First-principles data

We ran r2SCAN-D4/SMD//B3LYP-D4 on the aqueous cleavage of the Si-O bond of Si(OH)2-O in the ring Si(OH)2O(SiH2O)3 (a cluster model of SiO2) by H3PO4 with H3O⁺ (3 further explicit waters, etchant at 1 mol/L, its parts already together, an alternative to the lowest path found, associative path) (remark: this method missed its lab check) and found that its Gibbs energy barrier at 25 °C (largest rise from the reactants or any minimum reached first) is 74.1 kJ/mol.

When titanium-doped Hf$_{0.5}$Zr$_{0.5}$O$_2$ in the polar Pca2_1 phase, Ti on 12.5% of cation sites ((111) film, equibiaxial strain 0%, one SQS realization (Hf$_{14}$Zr$_{14}$Ti$_4$O$_{64}$), lowest unconstrained path found for polarization switching in 32 f.u.) is calculated with LDA (remark: not checked against measurements; may be too low), the switching barrier is 39.4 meV per formula unit.

When vanadium at the C position in zinc-blende SiC (q = +1, 2 unpaired spins, V relaxed into an interstitial-vacancy-like geometry) is calculated with r²SCAN, the distance from V to Si (the 2nd to 3rd nearest Si among the neighbors of V and of its starting site) is 2.23 Å, the stretching force constant between V and Si (the 2nd to 3rd nearest Si among the neighbors of V and of its starting site) is 15.3 eV/Å², the distance from V to Si (the 4th nearest Si among the neighbors of V and of its starting site) is 2.99 Å and the stretching force constant between V and Si (the 4th nearest Si among the neighbors of V and of its starting site) is -1.1 eV/Å².

When BF$_3$ on the (111) surface of platinum is calculated with detailed balance with unit sticking on optB88-vdW//rev-vdW-DF2 (remark: the same calculation in rev-vdW-DF2 missed its lab check on binding energies), the log10 of the desorption rate constant in s⁻¹ (200 °C) is 12.0, the log10 of the desorption rate constant in s⁻¹ (300 °C) is 12.3 and the log10 of the desorption rate constant in s⁻¹ (400 °C) is 12.5.

We ran GGA-PBEsol on a random distribution of Mo on the Al sublattice of cubic Al (Fm$\bar{3}$m, #225) (defect-to-lattice-site ratio 12.0:100) and found that its density of states at the Fermi level is 0.44 states/(eV atom).

When the etch step (*As)(*Br)GaBr2 → the surface without it + GaBr3(g) (GaBr3 leaving; once the site has reacted with 3 Br2) on adsorbate-free GaAs(110) (1.35 nm² surface cell) is calculated with HSE06-D3(BJ)//r2SCAN+rVV10 (remark: not checked against measurements; no saddle was found), the activation barrier is 1.36 eV.

When a vacancy–Bi defect pair (V$_{\mathrm{Ge}}$–Bi$_{\mathrm{Ge}}$) in Ge (at the measured lattice, charge -2, spin 1/2, about Cs symmetry, nucleus: Ge with 4 Ge at 2.45 to 2.46 Å, 4.26 Å from the atom with the most spin, mean of 2 alike) is calculated with PBEsol on HSE06 geometries (remark: probably depends on the cell's size; sensitive to the k-mesh), the net spin on the atom (in its Voronoi cell) is 0.016 electrons.

We ran HISS on a Si–Al defect pair (Si$_{\mathrm{N}}$–Al$_{\mathrm{Si}}$) in β-Si$_3$N$_4$ (P6$_3$/m, #176) (N site in a shell of 3 Si, mean radius 1.73 Å, charge states 0 and -1 with net moments of 0 μB and 1 μB respectively, the -1 state being metastable) (remark: one charge is never the lowest (negative U); the pair isn't bound at some charges; this method missed its lab check) and found that its transition level above valence band (0/-1) is 4.82 eV and its transition level below conduction band (0/-1) is 1.80 eV.